Simulation summary

Compound  Symmetry  Theory  Remark  Formation energy [eV/atom]
ordered In$_{0.6}$Ga$_{0.2}$Al$_{0.2}$N  Cm  DFT-LDA  -  -0.59
Hg$_2$BeSTe$_2$  P3m1  r2SCAN+SOC  doubtful: it includes the strain energy of another functional's geometry  -0.18
MoWVSi$_6$  Fmm2  DFT (PBEsol)  -  -0.53
Sc$_3$Sb$_2$  R$\bar{3}$m  HSE06 hybrid DFT  -  -0.77